Simulation summary

Q: What does PBEsol give for Mg2GeSe4 (Fd-3m) (at 1.5 GPa)?
A: The mean atomic volume is 22.3 Å^3/atom.